Computed values

MACE-MPA-0 (machine-learned potential) gives tetragonal Co2FeCd [P4/mmm, #123] a VRH shear modulus G of 68.35 GPa, a Hill-averaged Young's modulus of 177.1 GPa, a single-crystal elastic constant C11 of 229.4 GPa, a single-crystal elastic constant C12 of 105.5 GPa, a single-crystal elastic constant C13 of 120.5 GPa and a single-crystal elastic constant C33 of 161.1 GPa. GFN1-xTB (tight binding) gives trigonal ordered Si0.5Ge0.5 [P3m1, #156] a VRH shear modulus G of 38.50 GPa, a Hill-averaged Young's modulus of 98.95 GPa, a single-crystal elastic constant C11 of 134.1 GPa, a single-crystal elastic constant C12 of 54.39 GPa and a single-crystal elastic constant C13 of 41.73 GPa. MACE-MPA-0 (machine-learned potential) gives orthorhombic ordered CsCl0.6Br0.4 [Cmmm, #65] a VRH shear modulus G of 6.50 GPa and a Hill-averaged Young's modulus of 16.94 GPa. PET-OMat-S (machine-learned potential) predicts that orthorhombic WNbV2O8 [Cmmm, #65] (remark: doubtful: it relaxed to a cell whose proportions differ from the given one's by over 8%) has a VRH shear modulus G of 62.90 GPa and a Hill-averaged Young's modulus of 170.9 GPa. SevenNet-l3i5 (machine-learned potential) predicts that tetragonal PbSi2Ge3 [I-4m2, #119] has a VRH shear modulus G of 24.13 GPa, a Hill-averaged Young's modulus of 64.66 GPa, a single-crystal elastic constant C11 of 104.3 GPa, a single-crystal elastic constant C12 of 46.05 GPa, a single-crystal elastic constant C13 of 53.74 GPa and a single-crystal elastic constant C33 of 89.71 GPa. PBEsol gives rhombohedral ScGaO3 [R3c, #161] (in the ScAlO3 lattice) a VRH shear modulus G of 84.97 GPa, a Hill-averaged Young's modulus of 229.7 GPa, a single-crystal elastic constant C11 of 423.7 GPa, a single-crystal elastic constant C12 of 257.6 GPa and a single-crystal elastic constant C13 of 186.5 GPa. MACE-MPA-0 (machine-learned potential) gives rhombohedral Bi2RuFeO6 [R3, #146] a VRH shear modulus G of 39.80 GPa, a Hill-averaged Young's modulus of 105.6 GPa, a single-crystal elastic constant C11 of 170.9 GPa, a single-crystal elastic constant C12 of 99.89 GPa, a single-crystal elastic constant C13 of 69.15 GPa and a single-crystal elastic constant C33 of 122.6 GPa. PET-MAD-S 1.6 (machine-learned potential) predicts that hexagonal ordered Ta0.5Nb0.5P [P-6, #174] has a VRH shear modulus G of 50.68 GPa, a Hill-averaged Young's modulus of 135.5 GPa, a single-crystal elastic constant C11 of 175.1 GPa, a single-crystal elastic constant C12 of 124.6 GPa, a single-crystal elastic constant C13 of 100.7 GPa and a single-crystal elastic constant C33 of 251.9 GPa. r2SCAN predicts that wurtzite CdO [P6_3mc, #186] has a VRH shear modulus G of 15.38 GPa, a Hill-averaged Young's modulus of 43.93 GPa, a single-crystal elastic constant C11 of 141.5 GPa, a single-crystal elastic constant C12 of 110.3 GPa and a single-crystal elastic constant C13 of 93.93 GPa. MACE-MPA-0+D3(BJ) (machine-learned potential) predicts that rhombohedral LuGa3O6 [R3, #146] has a VRH shear modulus G of 71.34 GPa, a Hill-averaged Young's modulus of 189.3 GPa, a single-crystal elastic constant C11 of 314.2 GPa, a single-crystal elastic constant C12 of 164.6 GPa, a single-crystal elastic constant C13 of 113.3 GPa and a single-crystal elastic constant C33 of 252.4 GPa. RPBE+D3 gives trigonal Se [P3_121, #152] (remark: doubtful: it relaxed to a cell whose proportions differ from the given one's by over 8%) a VRH shear modulus G of 9.51 GPa, a Hill-averaged Young's modulus of 23.45 GPa, a single-crystal elastic constant C11 of 15.59 GPa, a single-crystal elastic constant C12 of 4.20 GPa and a single-crystal elastic constant C13 of 15.27 GPa. When Se (amorphous) is measured, the Young's modulus is 10.3 GPa (293 K). When Se (trigonal, P3121) is measured, the shear modulus is 9.2 GPa (isotropic value for single-crystal data). SevenNet-0 (machine-learned potential) gives tetragonal ScGaAl2Sb4 [P4/mmm, #123] a VRH shear modulus G of 17.38 GPa, a Hill-averaged Young's modulus of 47.14 GPa, a single-crystal elastic constant C11 of 87.75 GPa, a single-crystal elastic constant C12 of 70.46 GPa, a single-crystal elastic constant C13 of 21.78 GPa and a single-crystal elastic constant C33 of 94.52 GPa. MACE-MPA-0 (machine-learned potential) predicts that layered hexagonal ScN has a VRH shear modulus G of 77.98 GPa, a Hill-averaged Young's modulus of 202.5 GPa, a polycrystalline Poisson's ratio ν (Hill average) of 0.298, a vL (polycrystal) of 8.616 km/s, a transverse wave speed cT in a polycrystalline solid of 4.617 km/s and a Debye temperature from elastic constants of 646.6 K. Measurements on ScN (Fm-3m) find a Debye temperature of 721 K. MACE-MPA-0 (machine-learned potential) predicts that In3NPAs [Cm] has a VRH shear modulus G of 24.82 GPa, a Hill-averaged Young's modulus of 66.59 GPa, a polycrystalline Poisson's ratio ν (Hill average) of 0.341, a Vickers hardness HV from an empirical formula of 3.749 GPa, a vL (polycrystal) of 4.321 km/s and a transverse wave speed cT in a polycrystalline solid of 2.122 km/s. EAM (force field) predicts that tetragonal ZrAg [P4/mmm, #123] has a VRH shear modulus G of 27.92 GPa, a Hill-averaged Young's modulus of 77.57 GPa, an energy difference ΔE with respect to the P4/nmm phase of 17.40 meV/atom, a polycrystalline Poisson's ratio ν (Hill average) of 0.389, a vL (polycrystal) of 4.344 km/s and a transverse wave speed cT in a polycrystalline solid of 1.851 km/s. PET-OMat-S (machine-learned potential) predicts that trigonal PdAgAuIn [P3m1, #156] has a VRH shear modulus G of 18.05 GPa, a Hill-averaged Young's modulus of 50.67 GPa, a single-crystal elastic constant C11 of 90.83 GPa, a single-crystal elastic constant C12 of 73.38 GPa, a single-crystal elastic constant C13 of 95.83 GPa and a single-crystal elastic constant C33 of 161.8 GPa.